Calculated properties

With r2SCAN, we obtain for monoclinic PbBe₂ZnSe₄ (Pm) a hole mass (harmonic mean over directions) of 0.577 m_e.

With PBEsol, we obtain for orthorhombic CaPbAg₄Ge₂S₈ (P222) (remark: doubtful: the gap is so narrow that the bands may be inverted) a hole mass (harmonic mean over directions) of 0.346 m_e.